HSE06 ΔSCF on r²SCAN+rVV10 geometries predicts that a Cl atom (bonded to Ti; one of 3 alike) of intact adsorbed TiCl4 on fluorinated monoclinic HfO2(-111), with 18.3 F per nm² (coverage 0.76 per nm²) (remark: its lab check passed, but had no case like this; the surface is metastable, as it has a lower form; partly dissociated, with a bond stretched by over 18%; a bond of the surface opens) has a binding energy Eb of the chlorine 2p3/2 level with respect to the vacuum level of the surface without adsorbates (calibrated to one measured line) of 205.02 eV.

r²SCAN ΔSCF on r²SCAN+rVV10 geometries gives a Cl atom (bonded to Si, and to Cu of the surface; one of 2 alike) of intact adsorbed SiCl3 on clean Cu(111) (coverage 1.14 per nm²) (remark: its lab check passed, but had no case like this) a BE(Cl 2p3/2) relative to the Fermi edge with single-line experimental calibration of 199.01 eV.

HSE06 ΔSCF on r²SCAN+rVV10 geometries predicts that a Cl atom (bonded to Si; one of 6 alike) of intact adsorbed Si2Cl6 on Si(100)-(2×1):H,NH2 with one of each on every dimer and all NH2 along the same edge of the row (coverage 0.85 per nm²) (remark: its lab check passed, but had no case like this) has a binding energy Eb of the chlorine 2p3/2 level with respect to the vacuum level of the surface without adsorbates (calibrated to one measured line) of 203.50 eV.